According to r²SCAN+rVV10, Ba3W2O9(01-12) on top of Rb2PbCl6(110) has a work of interfacial separation of 0.193 J/m2, a shortest interatomic distance across the interface of 2.86 Å and a dipole potential step across the interface of 0.313 eV.